Calculations on a freestanding 0.71 nm (001) film of Ru₂Al₃ (I4/mmm, #139) (atomic layers: 5, termination: Al on Ru (both faces), unrelaxed first interlayer spacing: 1.26 Å, temperature: 300 K, current direction: [010]) with PBEsol on rescaled r2SCAN geometries (remark: not checked against measurements) yield a ballistic conductance per unit width G/W of 4.55 G₀/nm, a Sharvin conductance per unit cross section GSh/A of 0.494 ×10¹⁵ S/m², a bulk-normalized ballistic conductance per area of 1.00 and a conductivity relative to bulk at the same constant relaxation time of 1.18.